Calculated properties

PET-MAD-S 1.6 (machine-learned potential) run on Ga3AlBN5 [R3m] finished: formation enthalpy = -0.77 eV per atom